Computed values

We ran r2SCAN+SOC on the WPd4(001) surface (space group I4/m, #87) (thickness t = 7.6 Å) and found that its E_vac − EF is 4.87 eV.
When the (100) surface of Rh4InSn6 (space group I-42m) (10.3 Å film) is calculated with DFT-r2SCAN, the E_vac − EF is 4.46 eV.
We ran SCAN+rVV10 on the (010) surface of YbPtGe (space group Pnma) (4.4 Å film) and found that its E_vac − EF is 3.47 eV.
When the Ba3As(11-20) surface (space group R-3m, #166) (thickness t = 4.6 Å) is calculated with MS-PBEl, the E_vac − EF is 2.04 eV.
We ran DFT-r2SCAN on the ScRh6Ga5(010) surface (space group Cmmm, #65) (thickness t = 12.8 Å) and found that its E_vac − EF is 4.94 eV.
When the Nb2VMo(110) surface (space group Fm-3m, #225) (thickness t = 4.5 Å) is calculated with DFT-PBEsol, the E_vac − EF is 4.52 eV.
We ran DFT-r2SCAN on the SrMnGe(100) surface (space group P4/nmm, #129) (thickness t = 6.0 Å) and found that its E_vac − EF is 2.81 eV.
When the Ti3Sn(110) surface (space group Cmcm, #63) (thickness t = 15.0 Å) is calculated with DFT-HSE06, the E_vac − EF is 4.58 eV.
We ran DFT-r2SCAN on a 2D slab of Si2Te (space group Cmcm, #63) (thickness of 2 layers) and found that its E_vac − EF is 4.11 eV.
When a (10-10)-oriented slab of Pd6Sn2Si (thickness: approx. 12 Å, indexing: ordered cell) is calculated with DFT-r2SCAN, the E_vac − EF is 4.63 eV.
We ran DFT-PBEsol on the MnZrS3(001) surface (space group P2_1/m, #11) (thickness t = 14.4 Å) and found that its E_vac − EF is 5.11 eV.
When the Sc3Te4(001) surface (space group C2/m, #12) (thickness t = 12.6 Å) is calculated with DFT-HSE06, the E_vac − EF is 4.54 eV.
We ran DFT-r2SCAN on the IrCo2(100) surface (space group C2/m, #12) (thickness t = 8.9 Å) and found that its E_vac − EF is 4.91 eV.
When the Sc2AgGa(110) surface (space group P4/mmm, #123) (thickness t = 4.7 Å) is calculated with DFT-PBEsol, the E_vac − EF is 3.81 eV.
We ran r2SCAN+rVV10+SOC on the Ta10Ge7(10-10) surface (space group P-31m, #162) (thickness t = 13.4 Å) and found that its E_vac − EF is 4.77 eV.
We ran DFT-r2SCAN on the V2IrC(11-20) surface (space group R3m, #160) (thickness t = 8.5 Å) and found that its E_vac − EF is 4.19 eV.
When the Y5HfP6(010) surface (space group C2/m, #12) (thickness t = 11.7 Å) is calculated with DFT (LDA), the E_vac − EF is 3.61 eV.
When the BaAg2Sn2(100) surface (space group I4/mmm, #139) (thickness t = 4.8 Å) is calculated with MS-B86bl, the E_vac − EF is 3.40 eV.
When the CrB-type ScSi(100) surface (thickness t = 9.9 Å) is calculated with DFT-PBEsol, the E_vac − EF is 3.96 eV.
When the Y2Ni2Ga(100) surface (space group Immm, #71) (thickness t = 4.1 Å) is calculated with DFT-HSE06, the E_vac − EF is 3.29 eV.
When the Fe2PtNi(100) surface (space group I4/mmm, #139) (thickness t = 7.3 Å) is calculated with DFT (LDA), the E_vac − EF is 5.08 eV.
When the CrTaC2(110) surface (space group P4/mmm, #123) (thickness t = 8.6 Å) is calculated with DFT-HSE06 (remark: doubtful), the E_vac − EF is 4.28 eV.
When the (110) surface of MgLa2Al (space group Fm-3m) (8.1 Å film) is calculated with DFT-HSE06, the E_vac − EF is 3.33 eV.
We ran DFT-HSE06 on the (110) surface of YRhPdIn (space group F-43m) (4.7 Å film) (remark: doubtful) and found that its E_vac − EF is 3.45 eV.